Calculated properties

We ran PBEsol on a 2D form of NaNbCl6 (-1.5% in-plane biaxial strain) and found that its electron affinity is 5.30 eV.

When a 2D form of InTeI (uniaxially strained by +3% along a shortest lattice vector) is calculated with PBE, the electron affinity is 4.37 eV.

We ran HSE06@PBE on a 2D form of WMoSeS2Te (uniaxially strained by +1.6% along a shortest lattice vector) (remark: doubtful) and found that its electron affinity is 4.14 eV.

When a 2D form of WS2 (-1% in-plane biaxial strain) is calculated with PBE, the electron affinity is 3.68 eV.

When a 2D form of WMoTe4 (+1% in-plane biaxial strain) is calculated with HSE06@PBE, the electron affinity is 3.34 eV.

When a 2D form of HfSSe is calculated with PBEsol, the electron affinity is 5.08 eV.

When a 2D form of Re2Se3S is calculated with PBEsol (remark: doubtful), the electron affinity is 3.94 eV.

We ran PBE on a 2D form of GeSc2S4 (remark: doubtful) and found that its electron affinity is 5.97 eV.

When a sheet of HfSn3S8 (+1% biaxial strain in its plane) is calculated with r2SCAN, the electron affinity is 5.84 eV.

We ran HSE06@PBE on a 2D form of Bi2Te2Se (remark: doubtful) and found that its electron affinity is 4.21 eV.

We ran HSE06 on a 2D form of Hf3SSe5 and found that its electron affinity is 4.80 eV.

When a 2D form of Mo2Se3Te is calculated with PBEsol (remark: doubtful), the electron affinity is 3.73 eV.

When a 2D form of WMoS3Se is calculated with r2SCAN (remark: doubtful), the electron affinity is 4.31 eV.

When a 2D form of InTe is calculated with revPBE+SOC, the electron affinity is 3.92 eV.

When a 2D form of In2Ga4Se3S3 is calculated with HSE06@PBE (remark: doubtful), the electron affinity is 3.66 eV.

When a 2D form of CrPCl (+3% in-plane uniaxial strain perpendicular to the shortest lattice vector) is calculated with HSEsol (remark: doubtful), the electron affinity is 5.31 eV.